First-principles data

At the r²SCAN+rVV10 level, the reaction B-N + CH3OH → B-OCH3 + H-N of one molecule with one B-N bond in amorphous SiBCN with 8% H (modelled as Si28B24N54C8H10) (at one 1.47 Å bond picked for a low product, with the attacked B bonded to 3 N, and the leaving N to 3 B at angles of 96° and 118° to the bond) (remark: this method missed its lab check on reaction energies; the glass is a bond-switching model; this glass's gap and easiest reactions may be those of defects; the molecule splits at another bond first; the attacked bond doesn't fully break) shows a Δ_rG at 25 °C and gas partial pressures of 1 bar each of -1.91 eV, a Δ_rG at 400 °C and gas partial pressures of 1 bar each of -1.16 eV and a Δ_rG at 900 °C and gas partial pressures of 1 bar each of -0.20 eV.
According to r²SCAN+rVV10, the reaction La-O + HCl → La-Cl + H-O of one molecule with one La-O bond in LaAlO3 in non-crystalline form (at one typical 2.67 Å bond of the attacked LaO7 unit, leaving-group O attached to 1 Al and 3 La, its other bonds at 100°, 102° and 103° to this one) (remark: this method missed its lab check on reaction energies; a learned potential made the glass; other bonds change too; the search is unsure in glasses with a metal; the molecule falls apart with no barrier; includes a lasting rearrangement of the glass) has a Δ_rG at 25 °C and gas partial pressures of 1 bar each of 1.13 eV, a Δ_rG at 400 °C and gas partial pressures of 1 bar each of 1.74 eV and a Δ_rG at 900 °C and gas partial pressures of 1 bar each of 2.53 eV.
According to r²SCAN+rVV10, the reaction Si-H + H2 → Si-H + H2 of one molecule with one Si-H bond in SiN:H (Si-rich, amorphous, H content 13 at.%, model Si52N56H16) (typical bond, 1.46 Å, Si bonded to 1 H, 2 N, 1 Si, leaving H bonded to 1 Si) (remark: this method missed its lab check on reaction energies; the glass is a bond-switching model; an exchange, so it measures only a rearrangement of the glass) has a ΔG of reaction with the byproduct outgassed at 25 °C, 1 bar per gas of 0.00 eV, a ΔG of reaction with the byproduct outgassed at 400 °C, 1 bar per gas of 0.00 eV and a ΔG of reaction with the byproduct outgassed at 900 °C, 1 bar per gas of 0.00 eV.
At the r²SCAN+rVV10 level, the reaction Zn-O + NH3 → Zn-NH2 + H-O of one molecule with one Zn-O bond in ZnSnO3 in non-crystalline form (one representative bond of length 2.09 Å between the attacked Zn (bound to 4 O) and the departing O (bound to 2 Sn and 1 Zn, at 95° and 140° to the bond)) (remark: this method missed its lab check on reaction energies; a learned potential made the glass; other bonds change too; the search is unsure in glasses with a metal) shows a Δ_rG at 25 °C and gas partial pressures of 1 bar each of 1.41 eV, a Δ_rG at 400 °C and gas partial pressures of 1 bar each of 2.08 eV and a Δ_rG at 900 °C and gas partial pressures of 1 bar each of 2.95 eV.
According to r²SCAN+rVV10, the reaction In-O + H2S → In-SH + H-O of one molecule with one In-O bond in InGaZnO4 in non-crystalline form (at one 2.07 Å bond picked for a low transition state and for a low product, with the attacked In bonded to 5 O, and the leaving O to 1 Zn, 2 Ga and 1 In at angles of 93°, 117° and 129° to the bond) (remark: this method missed its lab check on reaction energies; a learned potential made the glass; other bonds change too; the search is unsure in glasses with a metal; the molecule splits at another bond first; the attacked bond doesn't fully break) has a Δ_rG at 25 °C and gas partial pressures of 1 bar each of 0.24 eV, a Δ_rG at 400 °C and gas partial pressures of 1 bar each of 0.91 eV and a Δ_rG at 900 °C and gas partial pressures of 1 bar each of 1.77 eV.
According to r²SCAN+rVV10, the reaction Si-O + H2S → Si-SH + H-O of one molecule with one Si-O bond in P-doped amorphous SiO2 (PSG) with eight Si atoms for every P atom (simulation cell Si32P4O74) (single 1.62 Å bond picked for low TS energy, attacked Si 4-fold coordinated by O, leaving O 2-fold coordinated by Si, bond angle at that O 132°) (remark: this method missed its lab check on reaction energies; the glass is a bond-switching model) has a Δ_rG at 25 °C and gas partial pressures of 1 bar each of 1.00 eV, a Δ_rG at 400 °C and gas partial pressures of 1 bar each of 1.61 eV and a Δ_rG at 900 °C and gas partial pressures of 1 bar each of 2.37 eV.
According to r²SCAN+rVV10, the reaction Hf-O + H2 → Hf-H + H-O of one molecule with one Hf-O bond in HfAl2O5 in non-crystalline form (one site picked for a low TS, d(Hf–O) = 2.09 Å, CN(attacked Hf) = 6 O, CN(leaving O) = 2 Al + 1 Hf, angles to the bond at O = 99°, 111°) (remark: this method missed its lab check on reaction energies; a learned potential made the glass; other bonds change too; the search is unsure in glasses with a metal; the attacked bond doesn't fully break) has a Δ_rG at 25 °C and gas partial pressures of 1 bar each of 1.56 eV, a Δ_rG at 400 °C and gas partial pressures of 1 bar each of 2.06 eV and a Δ_rG at 900 °C and gas partial pressures of 1 bar each of 2.73 eV.
According to r²SCAN+rVV10, the reaction Si-O + NH3 → Si-NH2 + H-O of one molecule with one Si-O bond in amorphous Zn2SiO4 (at one 1.61 Å bond picked as typical, with the attacked Si bonded to 4 O, and the leaving O to 1 Si and 2 Zn at angles of 108° and 143° to the bond) (remark: this method missed its lab check on reaction energies; a learned potential made the glass; other bonds change too; the search is unsure in glasses with a metal; the attacked bond doesn't fully break) has a Δ_rG at 25 °C and gas partial pressures of 1 bar each of 1.86 eV, a Δ_rG at 400 °C and gas partial pressures of 1 bar each of 2.51 eV and a Δ_rG at 900 °C and gas partial pressures of 1 bar each of 3.34 eV.